Calculated properties

the reaction AlH(N(CH3)2)2* → AlH(N(CH3)2)* + N(CH3)2* on Al/Co-terminated CoAl(110)
functional: rev-vdW-DF2
remark: this method missed its lab check
E_a from the adsorbed reactant: 0.69 eV
apparent activation barrier, referenced to the gas-phase reactant: -2.61 eV

gas-phase reaction MoO(OiPr)4 → MoO(OH)(OiPr)3 + propene
functional: transition-state theory on ωB97M(2)//PBE0-D3(BJ)
remark: not checked against measurements
log10 k∞ (s⁻¹) at 200 °C: -9.8
log10 k∞ (s⁻¹) at 300 °C: -5.6
log10 k∞ (s⁻¹) at 400 °C: -2.6

bare Mo(110), TaCl5 adsorbed on a full inhibitor layer of butanethiol (bound by BuSH → C4H9S* + ½ H2; 5.9 per nm²), less one molecule per cell,, 1.54 nm² cell
functional: r²SCAN+rVV10
remark: not checked against measurements; the adsorbed precursor is ionized, so this holds only at about one per cell
energy of molecular adsorption, with negative values meaning bound: -0.76 eV

pristine monoclinic ZrO2(-111) slab after swapping 3.0 O atoms per nm² for 2 Br atoms each, lateral cell area of 1.33 nm²
functional: r²SCAN+rVV10
remark: from a provisional projection
average ICOHP of the Br-Zr bonds for added Br coordinated to 2 Zr: -2.66 eV
mean ICOBI per Br–Zr bond, added Br with 2 Zr neighbors: 0.48